Calculated properties

Formula	Functional	Remark	Result
N adatom on Al(100)	PBEsol	the same calculation in r2SCAN+rVV10 missed its lab check on barriers	ΔE_hop, easy direction 0.484 eV
one Ru atom adsorbed on Cu(111) containing 25 at.% Ru in the topmost layer	PBEsol	not checked against measurements; the adatom is metastable, as it's lower once it enters or rearranges the surface; it may sink or react before it hops; functionals disagree on its spin; the added element's arrangement is assumed	ΔE_hop, easy direction 0.475 eV; activation barrier for atomic exchange between the adatom and the surface layer 1.059 eV